compound, symmetry, system, functional, remark, Ga 2p core-level shift relative to the perfect crystal [eV]
InGaZnO4, P2/m, "Ga on Zn's site, Ga and Zn ordered in rows, charge +1, atom: Ga with 5 O at 1.87 to 2.25 Å, part of the defect", PBEsol ΔSCF on r2SCAN geometries, "such values missed their lab check, which had only other elements", 0.60